First-principles data

When ZrTaNbVC4 (R3m) is calculated with GGA-PBEsol, the V/N is 10.8 Å³ per atom.